Computed values

P2 adsorbed on Al-terminated Al3Ti(110); rev-vdW-DF2; shortest adsorbate-to-substrate P–Al bond distance: 2.47 angstrom; shortest adsorbate-to-substrate P–Ti bond distance: 2.62 angstrom; P–P bond distance in the adsorbate: 2.22 angstrom
PH3 adsorbed on amorphous Al2O3 with 7.2 F per nm², molecular adsorption, coverage 0.90 nm⁻²; r2SCAN+rVV10 (remark: one small patch, and a learned potential made the glass; the surface is metastable, as it has a lower form); shortest P(adsorbate)-Al(surface) bond length: 2.54 angstrom; maximum adsorption-induced P–H bond length change: -0.012 angstrom
P2 adsorbed on Al-terminated θ-CuAl2(001); rev-vdW-DF2 (remark: the surface itself rearranges; some starts fell apart, so it may be short-lived); shortest adsorbate-to-substrate P–Al bond distance: 2.32 angstrom; P–P bond distance in the adsorbate: 2.24 angstrom